First-principles data

formula	case	functional	remark	middle eigenvalue of the static dielectric tensor	static dielectric constant εs (largest principal component)
anatase TiO2 with 2 Nd for Ti and 1 O vacancy in 16 formula units	lowest arrangement found, stress-free, space group P1, the ideal anatase cell's axes a ≤ b, single domain at 0 K and fixed strain	r2SCAN+rVV10 with PBEsol's Born charges and ε∞	this method missed its lab check; the anatase cell is partly reconstructed; functionals give different space groups; the cell is polar, so this may be a frozen ferroelectric's response	40.1	62.9